## MgPb2Sn2Te5 (R3m)
revTPSS results
orientationally averaged effective hole mass (harmonic average): 0.118 m_e

## yttrium orthovanadate (I4₁/amd), +2% (100) biaxial strain
GGA-PBEsol results
orientationally averaged effective hole mass (harmonic average): 4.299 m_e
E(ε) − E(0): 9.687 meV atom⁻¹
average of the two in-plane principal stresses (tension taken as positive): 5.872 GPa

## LuIn₂Ga₂N₅ (Immm)
GGA-PBEsol results
orientationally averaged effective hole mass (harmonic average): 0.507 m_e

## LiTaTe₂ (P6₃/mmc)
r²SCAN results
orientationally averaged effective hole mass (harmonic average): 0.793 m_e
arithmetic mean of the Voigt and Reuss shear moduli: 36.57 GPa
polycrystalline Young's modulus (Hill): 90.07 GPa
single-crystal elastic constant C11: 119.0 GPa
single-crystal elastic constant C12: 30.43 GPa

## SrCaCu₄O₄ (I-4m2), +6.75% shear deformation between [100] and [001]
LDA results
remark: doubtful: the cells may differ in a second way, such as a distortion that only some of them made, so their differences needn't come from the stated change
orientationally averaged effective hole mass (harmonic average): 0.902 m_e

## C8H7BrO2 (P-1), at 4 GPa
LDA results
remark: doubtful
orientationally averaged effective hole mass (harmonic average): 2.088 m_e

## ScY2GaN4 (Cmmm), on the lattice of ScIn2GaN4
LAK results
orientationally averaged effective hole mass (harmonic average): 0.450 m_e

## POCl₃ (Pmn2₁)
mBJ results
remark: doubtful
orientationally averaged effective hole mass (harmonic average): 3.817 m_e

## Ga₂Si₂S₅O (Cm)
PBEsol+D3(BJ) results
remark: doubtful
orientationally averaged effective hole mass (harmonic average): 0.735 m_e

## nitrogen (P4₂/mnm), P = 4 GPa
LDA results
orientationally averaged effective hole mass (harmonic average): 3.651 m_e

## chromium dinitride (P-6m2)
GGA-PBEsol results
orientationally averaged effective hole mass (harmonic average): 0.594 m_e
arithmetic mean of the Voigt and Reuss shear moduli: 257.9 GPa
polycrystalline Young's modulus (Hill): 622.0 GPa
single-crystal elastic constant C11: 563.5 GPa
single-crystal elastic constant C12: 168.4 GPa

## In₂F₃ (C2/m)
GGA-PBEsol results
orientationally averaged effective hole mass (harmonic average): 0.787 m_e

## mercury(II) oxide (P3₂21), -1.5% (10-10) biaxial strain
rev-vdW-DF2 results
remark: doubtful
orientationally averaged effective hole mass (harmonic average): 1.506 m_e

## Ag₃Zn₂F₇ (I4/mmm)
r²SCAN results
orientationally averaged effective hole mass (harmonic average): 4.090 m_e

## Y3GaO6 (Cmc21), +0.8% uniaxial strain along [100]
r²SCAN results
remark: doubtful
orientationally averaged effective hole mass (harmonic average): 1.886 m_e

## C₈H₁₂ (C2/c), P = 2 GPa
LDA results
orientationally averaged effective hole mass (harmonic average): 4.610 m_e